Task: estimate the r2SCAN+rVV10 result for the band of the symmetric Si-C stretch of CH3 bonded to Si (mixed with the symmetric Si-O stretch of O bonded to two Si; one mode per cell) at the reacting site before the step O-SiMe3* + MoO2Cl2 → O-MoO2Cl* + SiMe3Cl (earlier: SiMe3(NMe2) binds at O-H and loses NMe2 as HNMe2) on Q³ α-cristobalite SiO2(101) surface (4.9 SiOH nm⁻²) (cell area 1.6 nm²) (remark: such values missed their lab check in r2SCAN+rVV10; less sure, as it couples to atoms that were held).
Answer: harmonic wavenumber 600 cm-1 and harmonic wavenumber with D in place of H 545 cm-1